Task: estimate the HSE06 (relaxed in HSE06) + transition-state theory with r2SCAN prefactors result for H interstitial in amorphous In-Hf-O (In:Hf = 5:1) (155-atom supercell, sample 5) (remark: a learned potential made the glass; the activation energy is too high, to judge by measurements on In-Ga-Zn oxides).
Answer: Arrhenius Ea of defect diffusivity D, charge +1, 100–400 °C 1.03 eV and log₁₀(D₀ / cm² s⁻¹) for charge state +1, 100–400 °C -1.4